Computed values

| Compound | System | Functional | Bader charge of Mg (ground state) [e] | Change in the Bader charge of Mg (from the perfect crystal) [e] |
|---|---|---|---|---|
| rocksalt magnesium monoxide | Mg-site Rh, charge +1, atom: Mg with 6 O at 2.07 to 2.15 Å, 4.2 Å from the defect | r2SCAN | 1.67 | 0.00 |